DFT results

- monoclinic ordered SnSe0.25S0.25Te0.5 (No. 10): GGA-PBEsol cell volume per atom 27.9 Å³ per atom